First-principles data

| crystal | space group | case | theory | result |
|---|---|---|---|---|
| Lu3Zr4Pd8 | I4/mmm | - | r2SCAN | volume 18.9 Å³ per atom |
| bismuth oxyselenide | I4/mmm, No. 139 | - | PBEsol | density 9.64 g/cm³ |
| SmIr3B2 | P6/mmm | - | r2SCAN | volume 13.6 Å³ per atom |
| C in Ge(001) exposed to Sb at Δμ_Sb = −0.08 eV | - | - | VASP (PBE) | surface energy 0.287 J/m²; mean surface stress 0.263 N/m; distance to a phase boundary 0.56 eV; segregation energy -0.0768 eV |
| WS2, doped with 10^18 cm⁻³ Ta and 10^19.3 cm⁻³ Cl, grown at 650 °C with anion share 0.3 | - | - | Our DFT code (r2SCAN) | log10 of the holes per cm³ 0.6819; supersaturation 0.972 eV |
| Sc2RePt | Fm-3m, No. 225 | - | r2SCAN+rVV10 | density 11.59 g/cm³; energy above competing phases 245 meV/atom; cohesive energy 6.23 eV/atom; states at Fermi level 0.59 per eV per atom |
| LaIrSn | P-62m, No. 189 | - | r2SCAN | magnetic moment 0.00 μB per atom |
| cotunnite-type calcium hydride | Pnma, No. 62 | (102) surface | r2SCAN+rVV10 | surface energy 0.84 J/m² |
| PdAuSb2 | P-3m1, No. 164 | - | r2SCAN | volume 22.3 Å³ per atom |
| barium disilicide | P6/mmm, No. 191 | (10-11) surface | PBE | work function 3.17 eV |
| CsPb2Cl5 | Cmmm | - | r2SCAN+rVV10 | density 4.49 g/cm³; energy above competing phases 66 meV/atom; cohesive energy 3.34 eV/atom |
| Ge, doped with 10^20.62 cm⁻³ Ga, grown at 900 °C | - | - | HSE (25% exact exchange in Si, 33% in Ge) defect energies with mass action | log10 of the solubility per cm³ 20.72 |
| NbP2 | C2/m | - | r2SCAN | volume 16.1 Å³ per atom |
| Si: silicon with 3 O and 1 Si added, structure 39cb1b | - | - | r2SCAN | energy from the start -1.93 eV |
| Rb2BaCaF6 | P21, No. 4 | - | LDA | magnetic moment 0.00 μB per atom |
| Cs3C8 | P-6m2 | - | r2SCAN+rVV10 | density 2.49 g/cm³; energy above competing phases 21 meV/atom; cohesive energy 5.87 eV/atom; states at Fermi level 0.44 per eV per atom |